Task: estimate the DFT (r2SCAN) result for Ge3 La4 Ru1 [Pmm2, orthorhombic].
Answer: E_f -0.76 eV per atom

Q: What does r2SCAN+rVV10 give for As3 K5 Sn1 [P21/c, monoclinic]?
A: The E_f is -0.59 eV per atom.

Task: estimate the r2SCAN+rVV10 result for Ag1 La1 S3 Sr1 [Pnma, orthorhombic].
Answer: E_f -1.87 eV per atom

Task: estimate the r2SCAN+rVV10 result for Cl4 Pb1 Ra1 [P4/mmm, tetragonal].
Answer: E_f -2.17 eV per atom